Simulation summary

formula & symmetry & case & theory & result \\
\hline
HfRe(111) surface & #221 & - & r2SCAN & specific surface energy 2.90 J/m2 \\
CuInMg$_2$Se$_4$ & #8 & gap: HSE06, wavelength: 2000, height: 400 & r2SCAN with the gap of HSE06, with independent particles & highest principal refractive index n$_{max}$ (2000 nm) 2.60 \\